AMSET without the carriers' screening of phonons (r2SCAN's bands fitted to HSE06's, with spin-orbit coupling) run on tetragonal Zn₂SiTe₄ in I4̄, temperature: 600, bands: hse06, carriers: electrons, doping: 19 finished: thermoelectric power from AMSET for 10¹⁹ electrons/cm³ at 600 K = -345 uV/K
DFT-PBEsol run on MgZnO2 in P3m1, temperature: 300 finished: κL along the c axis at room temperature from the phonon BTE with PBEsol = 32.29 W/mK
DFT-HSE06 run on monazite-type CaSeO₄ in P2₁/c finished: calculated smallest direct gap = 5.89 eV
DFT-HSE06 run on monoclinic CaMg(AsO₄)F in C2/c finished: E_f = -2.6 eV/atom